First-principles data

Q: What does DFT (PBEsol) give for the band of the torsion of OH bonded to Si (one mode per cell) at the reacting site after the step O-H* + Mo(NtBu)2(NMe2)2 → O-Mo(NtBu)2(NMe2)* + HNMe2 on α-cristobalite SiO2(101) with 4.9 single silanols per nm² (1.6 nm² cell) (remark: not checked against measurements; the product may have lower forms; rough, from few k-points)?
A: The absolute IR intensity A per cell (E ∥ surface, both directions summed) is 3.5 km/mol.

Task: estimate the rev-vdW-DF2 result for the band of the O-H stretch of OH bonded to Si (one mode per cell) at the reacting site after the step O-H* + HfCl4 → O-HfCl3* + HCl on OH/H-terminated Si(100)-(2×1) (one of each per dimer, all OH on the same side of the dimer row) (cell area 1.2 nm²) (remark: not checked against measurements; the product may have lower forms).
Answer: IIR per cell (E ⊥ surface) 21 km/mol

Q: What does rev-vdW-DF2 give for the band of the scissor of NH2 bonded to two Si (one mode per cell) at the reacting site after the step N-MoCl4* + NH3 → N-MoCl3(NH2)* + HCl (earlier: MoCl5 binds at N-H and loses Cl as HCl; one surface proton had also moved) on (0001)-oriented β-Si3N4 with 6.0 NH2 and 6.0 NH surface species per nm² (cell area 1.5 nm²) (remark: not checked against measurements; the product may have lower forms)?
A: The IIR per cell (E ⊥ surface) is 22 km/mol.

Task: estimate the DFT (PBEsol) result for the band of the rock of CH2 bonded to C and N (mixed with the rock of CH3 bonded to C; the lower in wavenumber of 2 such; 2 modes per cell) at the reacting site after the step Ge-H* + Hf(NEtMe)4 → Ge-Hf(NEtMe)3* + HNEtMe on H-terminated Ge(100)-(2×1) (one H per dimer atom) (cell area 1.3 nm²) (remark: not checked against measurements; the product may have lower forms).
Answer: IIR per cell (E ⊥ surface) 0.5 km/mol

Q: What does rev-vdW-DF2 give for the band of the O-H stretch of weakly hydrogen-bonded OH bonded to Hf (one mode per cell) at the reacting site before the step (O)2HfCl2* + H2O → (O)2HfCl(OH)* + HCl (earlier: HfCl4 binds at O-H and loses Cl as HCl, then the grafted group loses Cl as HCl to another O-H) on hydroxylated monoclinic HfO2(-111) with terminal and bridging OH densities of 2.3 and 2.3 nm⁻² respectively (cell area 1.3 nm²) (remark: not checked against measurements)?
A: The IIR per cell (E ⊥ surface) is 19 km/mol.